Within DSH, Au₃TlTiS₄ [P4̄3m] is found to have a theoretical E_gap of 2.1 eV.

Within SOGGA11-X, zinc-blende Si₀.₅Ge₀.₅ (-1% biaxial strain in the (110) plane) is found to have a theoretical E_gap of 2.6 eV. As measured, Si0.5Ge0.5 (alloy, amorphous) has an optical gap of 1.43 eV (film, hydrogenated a-Si,Ge:H, about 50 at.% Ge, magnetron sputtered, Tauc plot).